Mn2ZnAs2 [Cm] by r2SCAN+rVV10 → maximum atomic magnetic moment μ_max 4.17 μB, μ_0M 0.00 T, energy of the lowest non-ferromagnetic order relative to the ferromagnetic state -230 meV per magnetic atom
monoclinic Cs2CrOF3 [P2_1/m, #11] by r2SCAN+rVV10 → maximum atomic magnetic moment μ_max 2.35 μB, μ_0M 0.00 T, energy of the lowest non-ferromagnetic order relative to the ferromagnetic state -38 meV per magnetic atom
Mg3TiH8 [Pm-3m] by r2SCAN → maximum atomic magnetic moment μ_max 0.86 μB, μ_0M 0.00 T, energy of the lowest non-ferromagnetic order relative to the ferromagnetic state -243 meV per magnetic atom
Fe8Co3Pd5 [Pm-3m] by r2SCAN → maximum atomic magnetic moment μ_max 3.27 μB, μ_0M 1.83 T, abs(P(E_F)) 77 %, energy of the lowest non-ferromagnetic order relative to the ferromagnetic state 62.6 meV per magnetic atom
Gd3RhIr2Sn3 [P-62m] by r2SCAN → maximum atomic magnetic moment μ_max 7.07 μB, μ_0M 0.00 T, abs(P(E_F)) 0.0 %, energy of the lowest non-ferromagnetic order relative to the ferromagnetic state 0.0 meV per magnetic atom
tetragonal ordered Cs0.5Rb0.5F2 [I4_1/amd, #141] by PBE0 → maximum atomic magnetic moment μ_max 0.48 μB, μ_0M 0.00 T, energy of the lowest non-ferromagnetic order relative to the ferromagnetic state 0.0 meV per magnetic atom
trigonal Cs3Mo2Br9 [P-3m1, #164] by r2SCAN+U → maximum atomic magnetic moment μ_max 2.26 μB, μ_0M 0.00 T, energy of the lowest non-ferromagnetic order relative to the ferromagnetic state -15 meV per magnetic atom
triclinic Ni3O2(AsO4) [P-1, #2] by r2SCAN+U (remark: the magnetic order is undecided) → maximum atomic magnetic moment μ_max 1.68 μB, μ_0M 0.00 T, abs(P(E_F)) 0.0 %, energy of the lowest non-ferromagnetic order relative to the ferromagnetic state -4 meV per magnetic atom
monoclinic Li3Fe2O8 [C2, #5] by PBE → maximum atomic magnetic moment μ_max 0.90 μB, μ_0M 0.21 T, abs(P(E_F)) 100 %, energy of the lowest non-ferromagnetic order relative to the ferromagnetic state 3 meV per magnetic atom
tetragonal EuNiSi [I4_1md, #109] by r2SCAN → maximum atomic magnetic moment μ_max 6.66 μB, μ_0M 0.00 T, abs(P(E_F)) 0.0 %, energy of the lowest non-ferromagnetic order relative to the ferromagnetic state -9 meV per magnetic atom
cubic Ba2BiMnO6 [Fm-3m, #225] by r2SCAN+U → maximum atomic magnetic moment μ_max 3.14 μB, μ_0M 0.00 T, abs(P(E_F)) 0.0 %
orthorhombic KBaMnO4 [Pnma, #62] by r2SCAN+U (remark: the magnetic order is undecided) → maximum atomic magnetic moment μ_max 1.53 μB, μ_0M 0.20 T, energy of the lowest non-ferromagnetic order relative to the ferromagnetic state 0.0 meV per magnetic atom
tetragonal Gd2MgSi2 [P4/mbm, #127] by PBE → maximum atomic magnetic moment μ_max 7.02 μB, μ_0M 0.00 T, abs(P(E_F)) 0.0 %, energy of the lowest non-ferromagnetic order relative to the ferromagnetic state -8 meV per magnetic atom
monoclinic HfV2S4 [P2/m, #10] by r2SCAN → maximum atomic magnetic moment μ_max 2.23 μB, μ_0M 0.00 T, abs(P(E_F)) 0.0 %, energy of the lowest non-ferromagnetic order relative to the ferromagnetic state -238 meV per magnetic atom
inverse trirutile Mn2TeO6 [P4_2/mnm, #136] by r2SCAN+rVV10 → maximum atomic magnetic moment μ_max 3.31 μB, μ_0M 0.00 T, energy of the lowest non-ferromagnetic order relative to the ferromagnetic state -36 meV per magnetic atom
monoclinic Li2CoCrS4 [C2/m, #12] by r2SCAN → maximum atomic magnetic moment μ_max 2.64 μB, μ_0M 0.00 T, energy of the lowest non-ferromagnetic order relative to the ferromagnetic state -16 meV per magnetic atom
CaEu3Si2O8 [P-3m1] by r2SCAN → maximum atomic magnetic moment μ_max 6.86 μB, μ_0M 1.27 T, energy of the lowest non-ferromagnetic order relative to the ferromagnetic state 3 meV per magnetic atom
Co3F4 [Fd-3m] by r2SCAN+U (remark: the magnetic order is undecided) → maximum atomic magnetic moment μ_max 2.51 μB, μ_0M 0.96 T, abs(P(E_F)) 88 %, energy of the lowest non-ferromagnetic order relative to the ferromagnetic state 0.0 meV per magnetic atom
Eu2LuBe2Si4 [Amm2] by r2SCAN → maximum atomic magnetic moment μ_max 6.74 μB, μ_0M 1.01 T, abs(P(E_F)) 27 %, energy of the lowest non-ferromagnetic order relative to the ferromagnetic state 2 meV per magnetic atom
trigonal Rb2Fe3Si2O9 [P-3m1, #164] by r2SCAN (remark: the magnetic order is undecided) → maximum atomic magnetic moment μ_max 3.64 μB, energy of the lowest non-ferromagnetic order relative to the ferromagnetic state -55 meV per magnetic atom
MnSe [P4/nmm] by HSE06 → maximum atomic magnetic moment μ_max 4.33 μB, μ_0M 0.00 T, energy of the lowest non-ferromagnetic order relative to the ferromagnetic state -245 meV per magnetic atom
triclinic Mn4Ti7O16 [P-1, #2] by r2SCAN+U+rVV10 → maximum atomic magnetic moment μ_max 3.99 μB, μ_0M 0.00 T, energy of the lowest non-ferromagnetic order relative to the ferromagnetic state -28 meV per magnetic atom
monoclinic RbCoO2 [P2_1/c, #14] by r2SCAN+U → maximum atomic magnetic moment μ_max 2.70 μB, μ_0M 0.00 T, energy of the lowest non-ferromagnetic order relative to the ferromagnetic state -180 meV per magnetic atom
tetragonal Li3FeN2 [I-42d, #122] by r2SCAN+rVV10 → maximum atomic magnetic moment μ_max 3.21 μB, μ_0M 0.00 T, energy of the lowest non-ferromagnetic order relative to the ferromagnetic state -655.2 meV per magnetic atom